crystal  symmetry  system  theory  remark  γ_surf [J m⁻²]
(11-20) hexagonal InCuSc surface  P6_3/mmc  6.7 Å film  r2SCAN+SOC  doubtful: it includes the strain energy of another functional's geometry  1.48